compound, system, method, remark, electronic energy of the S = 1/2 state relative to the S = 3/2 state [eV]
gaseous ReOBr⁺, "quartet, cation of: bromooxorhenium", B2GP-PLYP-D3(BJ)//ωB97X-D3(BJ), "the doublet is spin-contaminated, so the true gap may differ much", 0.23
gaseous MoCl3(NCMe)2, name: bis(acetonitrile)trichloromolybdenum, PBE0-D3(BJ)//ωB97X-D3(BJ), -, 0.16
gaseous MoCp(NH2)2, name: diamido(cyclopentadienyl)molybdenum, ωB97M-V//ωB97X-D3(BJ), a ground state's spin is unsure, -0.01
gaseous CoCl(CO)3⁺, "quartet, cation of: tricarbonylchlorocobalt", ωB97M-V//ωB97X-D3(BJ), a ground state's spin is unsure, 0.16
gaseous MoCl2(CO)⁻, "quartet, anion of: carbonyldichloromolybdenum", ωB97M-V//ωB97X-D3(BJ), -, 0.22
gaseous CoCp(C2H4)⁺, "quartet, cation of: (cyclopentadienyl)(ethylene)cobalt", ωB97M-V//ωB97X-D3(BJ), "the doublet is spin-contaminated, so the true gap may differ much", 0.39
gaseous W(NtBu)⁺, "quartet, cation of: (tert-butylimido)tungsten", ωB97M-V//ωB97X-D3(BJ), "the doublet is spin-contaminated, so the true gap may differ much", 0.44
gaseous Ir(MeCp)⁻, "quartet, anion of: (methylcyclopentadienyl)iridium", ωB97M-V//ωB97X-D3(BJ), -, 0.60
gaseous WHCl3⁻, "quartet, anion of: trichlorohydridotungsten", B2GP-PLYP-D3(BJ)//ωB97X-D3(BJ), "the doublet is spin-contaminated, so the true gap may differ much", 0.40
gaseous RhHF2⁺, "quartet, cation of: difluorohydridorhodium", B2GP-PLYP-D3(BJ)//ωB97X-D3(BJ), -, 0.41
gaseous Rh(Me-amd)⁻, "quartet, anion of: (N,N'-dimethylacetamidinato)rhodium", ωB97M-V//ωB97X-D3(BJ), "the doublet is spin-contaminated, so the true gap may differ much; a ground state's spin is unsure", -0.03
gaseous MoMeF3⁻, "quartet, anion of: trifluoro(methyl)molybdenum", B2GP-PLYP-D3(BJ)//ωB97X-D3(BJ), -, 0.36
gaseous MoCpCl2, name: dichloro(cyclopentadienyl)molybdenum, PBE0-D3(BJ)//ωB97X-D3(BJ), "the doublet is spin-contaminated, so the true gap may differ much", 0.28
gaseous WCl4⁻, "quartet, anion of: tungsten tetrachloride", ωB97M-V//ωB97X-D3(BJ), "the doublet is spin-contaminated, so the true gap may differ much", 0.26
gaseous ZrBr, name: zirconium monobromide, PBE0-D3(BJ)//ωB97X-D3(BJ), "the doublet is spin-contaminated, so the true gap may differ much; a ground state's spin is unsure", 0.24
gaseous MoCl2(NCMe)⁻, "quartet, anion of: (acetonitrile)dichloromolybdenum", B2GP-PLYP-D3(BJ)//ωB97X-D3(BJ), a ground state's spin is unsure, -0.02
gaseous Mo(O)Me, name: methyloxomolybdenum, PBE0-D3(BJ)//ωB97X-D3(BJ), "the doublet is spin-contaminated, so the true gap may differ much", 0.51
gaseous Nb(NtBu)(OH)⁻, "quartet, anion of: (tert-butylimido)(hydroxo)niobium", PBE0-D3(BJ)//ωB97X-D3(BJ), "the doublet is spin-contaminated, so the true gap may differ much; a ground state's spin is unsure", 0.18
gaseous Mo(NtBu)(NMe2), name: (tert-butylimido)(dimethylamido)molybdenum, r²SCAN-D4//ωB97X-D3(BJ), "the doublet is spin-contaminated, so the true gap may differ much", 0.50
gaseous ReO2, name: rhenium dioxide, B2GP-PLYP-D3(BJ)//ωB97X-D3(BJ), "the doublet is spin-contaminated, so the true gap may differ much", 0.21
gaseous IrCl2Br⁺, "quartet, cation of: bromodichloroiridium", r²SCAN-D4//ωB97X-D3(BJ), a ground state's spin is unsure, 0.06
gaseous IrI⁺, "quartet, cation of: iridium monoiodide", ωB97M-V//ωB97X-D3(BJ), "the doublet is spin-contaminated, so the true gap may differ much; the ion may have a lower form", 0.42
gaseous PtO⁺, "quartet, cation of: platinum monoxide", ωB97M-V//ωB97X-D3(BJ), "the doublet is spin-contaminated, so the true gap may differ much", 0.30
gaseous TiEt, name: ethyltitanium, B2GP-PLYP-D3(BJ)//ωB97X-D3(BJ), "the doublet is spin-contaminated, so the true gap may differ much", 0.34
gaseous RhCl2Br⁺, "quartet, cation of: bromodichlororhodium", r²SCAN-D4//ωB97X-D3(BJ), a ground state's spin is unsure, 0.34
gaseous TaEt⁺, "quartet, rearranged, cation of: ethyltantalum", ωB97M-V//ωB97X-D3(BJ), "the doublet is spin-contaminated, so the true gap may differ much", 0.19
gaseous Fe(C4H6)(CO)⁻, "quartet, anion of: (butadiene)(carbonyl)iron", PBE0-D3(BJ)//ωB97X-D3(BJ), "the doublet is spin-contaminated, so the true gap may differ much", 0.42
gaseous MoCl2(CO)⁺, "quartet, cation of: carbonyldichloromolybdenum", ωB97M-V//ωB97X-D3(BJ), "the doublet is spin-contaminated, so the true gap may differ much", 0.35
gaseous Ti(SH), name: (sulfanyl)titanium, ωB97M-V//ωB97X-D3(BJ), "the doublet is spin-contaminated, so the true gap may differ much", 0.27
gaseous CoO2, name: cobalt dioxide, ωB97M-V//ωB97X-D3(BJ), "the doublet is spin-contaminated, so the true gap may differ much; a ground state's spin is unsure; spin-contaminated", 0.38
gaseous MoMeF2, name: difluoro(methyl)molybdenum, B2GP-PLYP-D3(BJ)//ωB97X-D3(BJ), "the doublet is spin-contaminated, so the true gap may differ much", 0.59
gaseous CoOBr2, name: dibromooxocobalt, ωB97M-V//ωB97X-D3(BJ), "the doublet is spin-contaminated, so the true gap may differ much", 0.42